DFT results

compound & symmetry & system & experiment & theory & density of states within about 0.4 eV of the Fermi level [states/eV per atom] & spin polarisation near the Fermi level [%] & largest spin moment on one atom [μB] & energy relative to the unstrained cell [meV/atom] & mean in-plane stress, positive in tension [GPa] \\
\hline
epsilon-cobalt & P4132 & biaxial ε_∥ = -1.2%, (001) plane & unstrained Co (P63/mmc): ordered moment 1.72 μB (for Co, 0 K, neutron diffraction) & PBEsol & 1.046 & -62.90 & 1.697 & 3.401 & -4.438 \\